First-principles data

HCO* on Ir(111) at an EtCp precoverage of 1.2 nm⁻², cell cross-section 1.61 nm^2 by optB88-vdW//rev-vdW-DF2 (remark: the same calculation in rev-vdW-DF2 missed its lab check on clean surfaces; the clean surface's cell may differ in width) -> shift in adsorption energy vs. the clean surface (positive if weaker) 0.07 eV
AlCl₃/Al₃Ta(110) (Al termination, CH₃O precoverage 8.6 nm⁻²), in-plane cell area 1.4 nm² by optB88-vdW//rev-vdW-DF2 (remark: the same calculation in rev-vdW-DF2 missed its lab check on clean surfaces; the surface itself rearranges; the layer rearranges into a lower form than its reference; it may split as it lands; it binds differently on the clean surface) -> shift in adsorption energy vs. the clean surface (positive if weaker) 1.63 eV
SiH$_3$SiH$_2$SiH$_2$ adsorbed on the CH$_3$-precovered Si-terminated TaSi$_2$(10-12) surface (7.9 CH$_3$/nm²), cell cross-section 1.53 nm^2 by r2SCAN+rVV10//rev-vdW-DF2 (remark: the same calculation in rev-vdW-DF2 missed its lab check on clean surfaces; the surface itself rearranges; the layer rearranges into a higher form than its reference, and a lower one may exist; an adsorbed state may be short-lived; the layer has a lower arrangement that the search missed) -> shift in adsorption energy vs. the clean surface (positive if weaker) 1.76 eV
atomic I adsorbed on Ru(0001) precovered with 1.9 (EtCp) per nm², 1.59 nm² cell by optB88-vdW//rev-vdW-DF2 (remark: the same calculation in rev-vdW-DF2 missed its lab check on clean surfaces; the clean surface's cell may differ in width) -> shift in adsorption energy vs. the clean surface (positive if weaker) 0.09 eV
(CH$_3$)$_3$CNH$_2$* on Mo(110) with C5H5 preadsorbed at 2.3 nm⁻², cell cross-section 1.75 nm^2 by r2SCAN+rVV10//rev-vdW-DF2 (remark: the same calculation in rev-vdW-DF2 missed its lab check on clean surfaces; the clean surface's cell may differ in width) -> shift in adsorption energy vs. the clean surface (positive if weaker) 0.31 eV
AlH(CH$_3$)$_2$ adsorbed on (110)-oriented, Al/Ir-terminated IrAl after prior adsorption of 7.8 CH$_3$ per nm², cell cross-section 1.02 nm^2 by RPBE//rev-vdW-DF2 (remark: the same calculation in rev-vdW-DF2 missed its lab check on clean surfaces; an adsorbed state may be short-lived; a bond is so stretched that an adsorbate may be little more than its pieces; it may split as it lands; it binds differently on the clean surface) -> shift in adsorption energy vs. the clean surface (positive if weaker) 2.31 eV
AlH$_3$(N(CH$_3$)$_3$) on Al/Sc-terminated Al$_3$Sc(111) with 3.4 N(CH$_3$)$_2$ nm⁻² preadsorbed, cell cross-section 1.16 nm^2 by r2SCAN+rVV10//rev-vdW-DF2 (remark: the same calculation in rev-vdW-DF2 missed its lab check on clean surfaces; the layer rearranges into a higher form than its reference, and a lower one may exist; an adsorbed state may be short-lived; it may split as it lands) -> shift in adsorption energy vs. the clean surface (positive if weaker) 1.03 eV
TiBr4 adsorbed on Si-terminated C54-TiSi2(111) precovered with 5.9 I per nm², 1.36 nm² cell by r2SCAN+rVV10//rev-vdW-DF2 (remark: the same calculation in rev-vdW-DF2 missed its lab check on clean surfaces; an adsorbed state may be short-lived; the layer has a lower arrangement that the search missed; it binds differently on the clean surface) -> shift in adsorption energy vs. the clean surface (positive if weaker) 0.47 eV
HCOOH on Rh(111) with 1.9 preadsorbed MeCp ligands per nm², cell cross-section 1.57 nm^2 by RPBE//rev-vdW-DF2 (remark: the same calculation in rev-vdW-DF2 missed its lab check on clean surfaces; an adsorbed state may be short-lived; the clean surface's cell may differ in width) -> shift in adsorption energy vs. the clean surface (positive if weaker) 0.27 eV
atomic I adsorbed on Si-terminated CoSi2(111) precovered with 2.7 Me-amd per nm², 1.49 nm² cell, Me-amd: N,N'-dimethylacetamidinate by RPBE//rev-vdW-DF2 (remark: the same calculation in rev-vdW-DF2 missed its lab check on clean surfaces; the layer rearranges into a lower form than its reference; the layer has a lower arrangement that the search missed; the clean surface's cell may differ in width) -> shift in adsorption energy vs. the clean surface (positive if weaker) 0.07 eV
HCl adsorbed on Si-terminated MnP-type RhSi(011) (axes b < a < c) precovered with 8.8 Cl per nm², cell cross-section 1.58 nm^2 by RPBE//rev-vdW-DF2 (remark: the same calculation in rev-vdW-DF2 missed its lab check on clean surfaces; it binds differently on the clean surface) -> shift in adsorption energy vs. the clean surface (positive if weaker) 0.64 eV
Si$_2$Cl$_6$/CoSi(100) (Co/Si termination, acac precoverage 2.6 × 10¹⁴ cm⁻²), 1.56 nm² cell, acac: acetylacetonate by RPBE//rev-vdW-DF2 (remark: the same calculation in rev-vdW-DF2 missed its lab check on clean surfaces; an adsorbed state may be short-lived; the clean surface's cell may differ in width; it binds differently on the clean surface) -> shift in adsorption energy vs. the clean surface (positive if weaker) 0.11 eV
adsorbed MoI$_4$ on the Si-terminated (110) surface of Mo$_3$Si at a preadsorbed Si coverage of 17.7 atoms nm⁻², cell cross-section 1.35 nm^2 by RPBE//rev-vdW-DF2 (remark: the same calculation in rev-vdW-DF2 missed its lab check on clean surfaces; the surface itself rearranges; it may split as it lands; the search may have missed a lower arrangement of the layer) -> shift in adsorption energy vs. the clean surface (positive if weaker) 0.69 eV
atomic Si adsorbed on Ni-terminated δ-Ni2Si(100) (axes b < a < c) precovered with 15.3 Si per nm², cell cross-section 1.05 nm^2 by r2SCAN+rVV10//rev-vdW-DF2 (remark: the same calculation in rev-vdW-DF2 missed its lab check on clean surfaces; the surface itself rearranges) -> shift in adsorption energy vs. the clean surface (positive if weaker) 0.69 eV
AlI$_3$ on Al/Ni-terminated NiAl(110) with 2.4 dmap nm⁻² preadsorbed, 1.64 nm² cell, dmap: 1-dimethylamino-2-propoxide by optB88-vdW//rev-vdW-DF2 (remark: the same calculation in rev-vdW-DF2 missed its lab check on clean surfaces; it may split as it lands; the layer has a lower arrangement that the search missed; the clean surface's cell may differ in width) -> shift in adsorption energy vs. the clean surface (positive if weaker) 0.34 eV
Al(CH3)3 adsorbed on Al-terminated θ-CuAl2(001) precovered with 1.1 iPr-amd per nm², 1.83 nm² cell, iPr-amd: N,N'-diisopropylacetamidinate by optB88-vdW//rev-vdW-DF2 (remark: the same calculation in rev-vdW-DF2 missed its lab check on clean surfaces; the clean surface's cell may differ in width) -> shift in adsorption energy vs. the clean surface (positive if weaker) -0.06 eV